Calculated properties

transition-state theory on r2SCAN+rVV10 run on amorphous SiO2 with a surface OH concentration of 4.1 per nm², reaction OH* + MeSO3H → O3SMe* + H2O (surface group's replacement), 1.45 nm² supercell (remark: not checked against measurements; one patch of a glass that a learned potential made) finished: log10 of the rate constant in s⁻¹ from the adsorbed state at 400 °C = 4.9
transition-state theory on RPBE//r2SCAN+rVV10 run on otherwise H-covered Si(110), reaction NH3(g) → NH2* + H* (dissociative adsorption) at two bonded surface atoms (bare Si and bare Si), 1.25 nm² cell (remark: r2SCAN+rVV10 missed its lab check on barriers) finished: log10 of the rate constant in s⁻¹ from the adsorbed state at 800 °C = 9.1, log10 of the rate constant in s⁻¹ from the adsorbed state at 1000 °C = 9.7
transition-state theory on HSE06-D3(BJ)//r2SCAN+rVV10 with a ωB97M-V cluster correction run on otherwise hydrogen-terminated Si(110) surface, reaction CH3* + H* → CH4(g) (recombinative desorption) at two bonded surface atoms (Si-CH3 and Ge-H), 1.25 nm² supercell (remark: r2SCAN+rVV10 missed its lab check on barriers; a higher saddle may lie on the way) finished: log10 of the rate constant in s⁻¹ at 400 °C = -8.1, log10 of the rate constant in s⁻¹ at 600 °C = -3.2, log10 of the rate constant in s⁻¹ at 800 °C = -0.1, log10 of the rate constant in s⁻¹ at 1000 °C = 2.1